Calculated properties

compound & space group & case & theory & remark & lowest resonance frequency of phonon scattering from scattering phase shifts, sharp and broad resonances alike [THz] \\
\hline
wurtzite beryllium monoxide & - & Sb incorporated on the Be sublattice, charge +1 & PBEsol (partly with r2SCAN force constants) + T-matrix & not checked against measurements; the defect's scattering is probably a little low; a charged defect's resonance can depend on the cell's size & 1.9 \\
zinc-blende gallium monoarsenide & - & Al interstitial, charge +1 & PBEsol (partly with r2SCAN force constants) + T-matrix & not checked against measurements; the defect's scattering is probably a little low; a charged defect's resonance can depend on the cell's size & 3.6 \\
4H-SiC & P63mc & Ba on Si's site, 4H polytype, quasi-cubic (k) Si site, charge -2 & r2SCAN + T-matrix & not checked against measurements; the defect's scattering is probably a little low; a charged defect's resonance can depend on the cell's size & 3.0 \\
beta-trisilicon tetranitride & P6₃/m & vanadium incorporated on the Si sublattice, charge -1, 2 unpaired electrons & PBEsol (partly with r2SCAN force constants) + T-matrix & not checked against measurements; the defect's scattering is probably a little low; a charged defect's resonance can depend on the cell's size; leaves out scattering by the defect's spin or reorientation; this method makes the pure crystal's conductivity far too high & 4.3 \\
tetragonal rutile tin(IV) oxide & - & Mg incorporated on the Sn sublattice, charge -1, 1 unpaired electron & r2SCAN + T-matrix & not checked against measurements; the defect's scattering is probably a little low; a charged defect's resonance can depend on the cell's size; leaves out scattering by the defect's spin or reorientation; the change in the bonds probably reaches beyond the atoms calculated; sensitive to a small gap between the defect's levels & 2.9 \\
monoclinic hafnium(IV) oxide & - & Be incorporated on the Hf sublattice, charge -2, Be relaxed off the site, like an interstitial beside a vacancy & HSE06 (partly with r2SCAN force constants) + T-matrix & not checked against measurements; the defect's scattering is probably a little low; a charged defect's resonance can depend on the cell's size; the host's anharmonic force constants fit less well than usual & 4.4 \\
carbon (C) & Fd-3m & B interstitial, charge +1 & r2SCAN + T-matrix & not checked against measurements & 8.8 \\
zinc-blende boron monophosphide & F-43m & Mg interstitial, charge +2 & HSE06 (partly with r2SCAN force constants) + T-matrix & not checked against measurements; from a small supercell, whose images affect the defect strongly & 11 \\
rutile germanium(IV) oxide & P4₂/mnm & Ga incorporated on the Ge sublattice, charge -1 & HSE06 (partly with r2SCAN force constants) + T-matrix & not checked against measurements; the defect's scattering is probably a little low; a charged defect's resonance can depend on the cell's size & 9.3 \\
zinc-blende GeSi & - & H interstitial, ordered model, charge +1 & PBEsol (partly with r2SCAN force constants) + T-matrix & not checked against measurements; the real, disordered material conducts heat much less well; rough, as an atom is too loosely held to be harmonic & 1.9 \\
monoclinic ZrO2 & P21/c & As on Zr's site, charge -1 & PBEsol (partly with r2SCAN force constants) + T-matrix & not checked against measurements; the defect's scattering is probably a little low; a charged defect's resonance can depend on the cell's size; the host's anharmonic force constants fit less well than usual & 8.2 \\
rock-salt magnesium monoxide & - & Ni interstitial, neutral & r2SCAN + T-matrix & not checked against measurements; rough, as an atom is too loosely held to be harmonic & 1.6 \\
wurtzite GaN & P63mc & Mg on Ga's site, charge -1 & r2SCAN + T-matrix & not checked against measurements; the defect's scattering is probably a little low; a charged defect's resonance can depend on the cell's size & 7.5 \\
zinc-blende ZnSe & F-43m & interstitial H, charge +1 & HSE06 (partly with r2SCAN force constants) + T-matrix & not checked against measurements; the defect's scattering is probably a little low; a charged defect's resonance can depend on the cell's size; rough, as an atom is too loosely held to be harmonic & 1.4 \\
diamond-cubic germanium & Fd-3m & substitutional Pb impurity, neutral & HSE06 (partly with r2SCAN force constants) + T-matrix & not checked against measurements & 1.6 \\
IGZO (ZnInGaO₄) & R3m & Ba incorporated on the In sublattice, ordered model, charge -1 & HSE06 (partly with r2SCAN force constants) + T-matrix & not checked against measurements; the defect's scattering is probably a little low; a charged defect's resonance can depend on the cell's size; the real, disordered material conducts heat much less well & 1.3 \\
bixbyite In2O3 & Ia-3 & C on In's site, C2-symmetric In site, charge +1, C relaxed off the site, like an interstitial beside a vacancy & HSE06 (partly with r2SCAN force constants) + T-matrix & not checked against measurements; the defect's scattering is probably a little low; a charged defect's resonance can depend on the cell's size; rough, as an atom is too loosely held to be harmonic & 2.3 \\
alpha-gallium sesquioxide & R-3c & P incorporated on the Ga sublattice, charge +2 & PBEsol (partly with r2SCAN force constants) + T-matrix & not checked against measurements; the defect's scattering is probably a little low; a charged defect's resonance can depend on the cell's size & 3.3 \\
cubic gallium monophosphide & - & Ta incorporated on the Ga sublattice, neutral, 2 unpaired electrons & PBEsol (partly with r2SCAN force constants) + T-matrix & not checked against measurements; leaves out scattering by the defect's spin or reorientation; from a small supercell, whose images affect the defect strongly & 2.1 \\
zinc-blende AlP & F-43m & interstitial Ni, neutral & HSE06 (partly with r2SCAN force constants) + T-matrix & not checked against measurements; rough, as an atom is too loosely held to be harmonic & 1.3 \\
diamond cubic Si & Fd-3m & B on Si's site, charge -1 & HSE06 (partly with r2SCAN force constants) + T-matrix & not checked against measurements & 7.0 \\